an N dangling bond (backed by two Si) near the interface of SiO2 on Si3N4 (6.6 Å into the amorphous Si3N4 from interface 2) was studied in HISS (remark: one site in one model; shallow levels aren't counted), where its preferred charge state for a Fermi level at the valence band top of amorphous Si3N4 equals 1 e and its stable charge state at the CBM of amorphous Si3N4 equals -1 e.
Within r2SCAN+rVV10 on rev-vdW-DF2 geometries, an ordered monolayer of the phosphonic acid C4H11O3P (R-PO(OH)2 → RPO3H* + H*, R = butyl, H* on a surface anion) on pristine (-111) facet of monoclinic-phase HfO2 (remark: this kind of calculation missed its lab check; at one density or more, a proton has passed between the heads, so the equation gives their average form; at one density or more, protons moved, so the layer isn't quite the equation's product) is found to have a grafting density σ with the lower energy per molecule (tested at 2.29 and 4.58) of 2.29 molecules/nm².